First-principles data

Crystal & Symmetry & System & Functional & Remark & Result \\
\hline
Al(C$_{2}$H$_{5}$)$_{3}$ on Al/Co-terminated CoAl(110) & - & - & detailed balance with unit sticking on rev-vdW-DF2 & this method missed its lab check on binding energies; some starts fell apart, so it may be short-lived & log10 of the desorption rate constant in s⁻¹ at 200 °C 1.0; log10 of the desorption rate constant in s⁻¹ at 300 °C 4.0; log10 of the desorption rate constant in s⁻¹ at 400 °C 6.1 \\
pyridine adsorbed on bare α-MoO3(010) & - & coverage 0.77 per nm², intact & HSE06-D3//r²SCAN+rVV10 & - & adsorption energy, defined as E(adsorbate/surface) − E(surface) − E(free adsorbate) -0.36 eV \\
gas-phase dissociation Al(C5Me5)Me → AlMe + C5Me5 & - & - & r²SCAN-D4//ωB97X-D3(BJ) & not checked against measurements & 0 K bond dissociation energy 2.03 eV \\
β-Si3N4 & P63/m & Si on N's site next to a vacancy of N, on the N site with 3 Si neighbours at a mean 1.73 Å and the N site with 3 Si neighbours at a mean 1.74 Å, net spin 0 μB at charge 0 and 1 μB at charge -1, in a metastable form at charge -1 & DD-r²SCAN & one charge is never the lowest (negative U); such barriers missed their lab check, and real ones can be far lower & E$_{b}$ (Marcus), electron capture, q = 0 1.12 eV \\
a 6-atom W cluster on monolayer MoSe2 & - & lowest form found, unreacted with the surface & DFT-PBEsol & the same calculation in r2SCAN+rVV10 missed its lab check & formation energy per atom with respect to bulk metal 3.25 eV; binding energy per atom relative to free atoms (positive = bound) 5.90 eV \\
a-InGaZnO$_{4}$ obtained at a quenching rate of 3 K ps⁻¹ & - & O atom (bonded to 2 Ga and 1 Zn at 1.81 to 1.95 Å), quenched sample no. 4, free of defects & DFT (r2SCAN) & such values missed their lab check; a learned potential made the glass & electric quadrupole coupling constant C_Q of the O-17 nucleus 4.93 MHz; η$_{Q}$ 0.68 \\
amorphous form of Ga$_{2}$O$_{3}$ & - & Ga atom (neighbours O at 1.81, 1.87 and 1.89 Å; H at 1.61 Å; nearest metal Ga at 3.16 Å; 1.61 Å from the defect) at an O vacancy holding one H (charge 0; as H on metal; the missing O was bonded to 3 Ga; nearest metals Ga at 1.8 Å, Ga at 1.9 Å, Ga at 2.1 Å, Ga at 3.1 Å and Ga at 3.3 Å) & LAK on r²SCAN geometries & a learned potential made the glass; this form is never the stable one in HSE06 & atomic s spin population ρ$_{s}$ in the PAW sphere 0.043 electrons; p-electron spin moment of the atom within its PAW sphere 0.051 electrons; atomic d spin population ρ$_{d}$ within the PAW radius 0.006 electrons \\
gaseous SiMe(OH)⁻ & - & doublet, anion of: hydroxo(methyl)silicon & ωB97X-D3(BJ) & more diffuse functions might bind the anion more; the ion is at best metastable & net Hirshfeld charge on the Si atom -0.42 e; Hirshfeld charge of the methyl ligand -0.30 e; Hirshfeld charge on the OH ligand -0.28 e; integrated spin density on the Si atom (Hirshfeld partitioning) 0.82; methyl Hirshfeld spin population 0.10; OH ligand Hirshfeld spin population 0.08 \\
bare Ru(0001) slab & - & F atom (bonded to C; F-C 1.35 Å; one of 3 alike) of intact adsorbed hexafluoroacetylacetone (enol), θ = 0.99 nm⁻² & r²SCAN+rVV10 & - & perpendicular height above the outermost heavy atom of the adsorbate-free substrate 3.2 Å \\
amorphous multicomponent oxide with In, Ga and Zn cations in a mole ratio of 5:1:3 & - & O atom (bonded to 1 In and 2 Zn at 1.99 to 2.04 Å), quenched sample no. 2, free of defects & LAK on r²SCAN geometries & such values missed their lab check; a learned potential made the glass & electric quadrupole coupling constant C_Q of the O-17 nucleus -4.60 MHz \\
indium adatom on graphene & - & - & transition-state theory on r²SCAN+rVV10 & this method missed its lab check on barriers; the prefactor is assumed, and may be tenfold off; only a scale, as the barrier is under 3 kT & surface-diffusion hop rate per path, lowest-barrier direction, 100 °C 5.7e+11 s⁻¹; surface-diffusion hop rate per path, lowest-barrier direction, 250 °C 1.7e+12 s⁻¹; surface-diffusion hop rate per path, lowest-barrier direction, 400 °C 3.3e+12 s⁻¹ \\
hexagonal BN & - & boron-site beryllium, dopant-favourable growth limit, (Δμ_Be, Δμ_B) = (-1.41, -1.77) eV with respect to the elements & r²SCAN+rVV10 with HSE06 band edges + a polaron self-interaction correction & not checked against measurements & E$_{form}$ at the VBM (q = 0) 3.01 eV \\